YMg5Al9C10 (P1) by r2SCANh -> volume 12 Å³/atom